At the r²SCAN+rVV10 level, TlPd2S3 (#166) shows a formation energy of -0.44 eV/atom.